{"compound": "tetragonal FeHfMgSc", "space_group": "No. 99", "method": "DFT (LDA)", "density of states within about 0.2 eV of the Fermi level [states/eV per atom]": 0.784, "mean Fermi velocity [10⁵ m/s]": 3.240}
{"compound": "tetragonal Co4Ni5", "space_group": "No. 139", "system": "(100) surface plane, 11.0 Å slab", "method": "SOGGA", "density of states within about 0.2 eV of the Fermi level [states/eV per atom]": 1.224, "spin polarisation near the Fermi level [%]": -72.29, "largest spin moment on one atom [μB]": 1.904}
{"compound": "monoclinic S3Sn2TaTe3", "space_group": "No. 8", "method": "r2SCAN+D3(BJ)", "formation energy [eV/atom]": -0.45}
{"compound": "tetragonal Hf3RuZn2", "space_group": "No. 123", "system": "(110) surface plane, 9.1 Å slab", "method": "N12", "remark": "doubtful: it includes the strain energy of another functional's geometry", "surface energy [J/m2]": 2.02}
{"compound": "TaRhSi", "space_group": "Pnma", "system": "(100) surface, 9.5 Å film", "method": "DFT (PBEsol)", "work function [eV]": 4.83}
{"compound": "monoclinic Au8Li3", "space_group": "No. 12", "method": "PET-OMAD-S (machine-learned potential)", "volume [Å³/atom]": 15.9}
{"compound": "tetragonal AgGa9In2", "space_group": "No. 123", "system": "neutral point defect V_{In}, 24-atom host supercell, chemical potentials taken from the elemental phases", "method": "r2SCAN+D3(BJ)-ATM", "remark": "doubtful", "formation energy [eV]": 0.23}
{"compound": "cubic Ag3KSe4Zr", "space_group": "No. 215", "method": "MACE-MPA-0+D3(BJ) (machine-learned potential)", "volume [Å³/atom]": 29.3}